DFT results

A neutral Al vacancy in Sc3AlN2 (P63/mmc) (48-atom cell) was studied in r2SCAN+D3(BJ)-ATM, where its average DOS within approximately ±0.4 eV of the Fermi level equals 0.337 states/eV per atom.

Pt_Ni (next to 1 Ge, 3 Ni, 6 Ru and 4 Si) in Ge2 Ni5 Ru2 Si2 (P3m1) (1 out of 15) was studied in r2SCAN+SOC, where its average DOS within approximately ±0.4 eV of the Fermi level equals 0.569 states/eV per atom.

Within DFT (PBEsol), V3P (vanadium phosphide) (I-4) is found to have an average DOS within approximately ±0.4 eV of the Fermi level of 0.879 states/eV per atom, a VRH shear modulus G of 104.5 GPa, a modulus of elasticity (Hill average) of 270.7 GPa, a C11 of 324.3 GPa, a C12 of 182.6 GPa and a C13 of 144.8 GPa.

Mn substituting for Cu in CsCu4S3 (P4/mmm) (1 in 16) was studied in DFT (PBEsol), where its average DOS within approximately ±0.4 eV of the Fermi level equals 0.418 states/eV per atom, its spin polarisation near the Fermi level equals 20.97 %, its total spin moment per cell equals 3.601 Bohr magnetons and its largest on-site spin moment equals 3.358 Bohr magnetons.

V_Mn^{×} in TaNbMoMn intermetallic (F-43m) (32-atom simulation cell) was studied in DFT (PBEsol), where its average DOS within approximately ±0.4 eV of the Fermi level equals 0.747 states/eV per atom.

Within rev-vdW-DF2, a neutral Zr vacancy in ZrIr2In (P4/mmm) (32-atom cell) is found to have an average DOS within approximately ±0.4 eV of the Fermi level of 0.357 states/eV per atom.

VPd6Au2 intermetallic (C2/m) was studied in DFT-LDA, where its average DOS within approximately ±0.4 eV of the Fermi level equals 0.969 states/eV per atom, its spin polarisation near the Fermi level equals 22.13 % and its largest on-site spin moment equals 0.811 Bohr magnetons.

Within r2SCAN meta-GGA, P substituting for S (site 3 of 3) in Ag2GaS3 (Cc) (1 in 24) is found to have an average DOS within approximately ±0.4 eV of the Fermi level of 0.525 states/eV per atom.